First-principles data

Within HSE06, GeO4Ti (Cc) ((100) in-plane biaxial strain of -2%) is found to have a computed smallest direct gap of 6.296 eV, an energy relative to the unstrained cell of 0.906 meV/atom and a mean in-plane stress, positive in tension of -0.293 GPa. Within rev-vdW-DF2, Cl2Te2Zr (C2/m) is found to have a volume of 28 Å³/atom. Within PBEsol, CdGa4P4Se (R3m) (+0.5% uniaxial strain along [0001]) (remark: without LO-TO splitting) is found to have a highest zone-center phonon of 365 cm-1. Within SOGGA, RuTiZr (I4mm) is found to have a volume of 16 Å³/atom.